Calculated properties

## aluminum (Fm$\bar{3}$m, cubic), Be_Al at the (111) intrinsic stacking fault
r2SCAN (VASP) results
remark: this method missed its lab check
Δγ per 1% of sites (dilute random solution estimate): 3.0 mJ/m²

## iridium (Fm$\bar{3}$m, cubic), substitutional Sn solute on the Ir site at a coherent (111) twin boundary
DFT (r2SCAN) results
remark: this method missed its lab check
Δγ per 1% of sites (dilute random solution estimate): -6.1 mJ/m²